Sn substituting for Si at the Σ11 (113)[1-10] symmetric tilt grain boundary in fluorite CoSi2 (substituting on the most open Si site, one solute atom per 0.94 nm²) was studied in r2SCAN meta-GGA (remark: not checked against measurements), where its segregation energy from a substitutional site in bulk CoSi2 (negative if bound) equals -0.84 eV.